First-principles data

| formula | symmetry | functional | remark | electron effective mass [m_e] |
|---|---|---|---|---|
| SnGeSi₄ | Imm2 | PBEsol | doubtful: the gap is so narrow that the bands may be inverted | 0.28 |